r2SCAN gives CsCl-type VRu(2 1 0) surface a workfunction of 4.19 eV.
r2SCAN gives TaW2Mo2(1 1 0) surface [P4/nmm, #129] a workfunction of 4.67 eV.
r2SCAN predicts that Ta4NbRe5(10-17) surface [R-3m, #166] has a workfunction of 4.46 eV.
r2SCAN+rVV10 predicts that the (10-1) surface of CuH2S4 [C2/m] has a workfunction of 4.52 eV.
r2SCAN predicts that LaPtGa6(1 1 2) surface [P4/mmm, #123] has a workfunction of 4.35 eV.
r2SCAN gives MoNiPd(0 1 2) surface [Pmmn, #59] (non-spin-polarized) a workfunction of 4.57 eV.
r2SCAN+rVV10 gives Zn4Sb2Te3(1 0 1) surface [I41/amd, #141] a workfunction of 4.93 eV.
r2SCAN gives the (101) surface of WGa2 [Cmcm] a workfunction of 4.35 eV.
RPBE gives the (11-20) surface of Pt3B [P6322] a workfunction of 5.33 eV.
r2SCAN gives the (211) surface of Zr2CoRu [Fm-3m] a workfunction of 3.50 eV.
r2SCAN predicts that LiHf3N4(0001) surface [R-3m, #166] has a workfunction of 1.61 eV.
r2SCAN gives Co8ZnAl7(2 1 1) surface [Pm-3m, #221] a workfunction of 4.54 eV.
r2SCAN predicts that Hf3GaSi2(0 1 0) surface [Cmcm, #63] has a workfunction of 4.61 eV.
r2SCAN predicts that Ta9In3N4(0001) surface [P63/mcm, #193] has a workfunction of 4.01 eV.
r2SCAN predicts that GdGa2(10-11) surface [P6/mmm, #191] has a workfunction of 3.96 eV.
r2SCAN predicts that Hf3WC4(2 0 1) surface [Cmmm, #65] has a workfunction of 3.38 eV.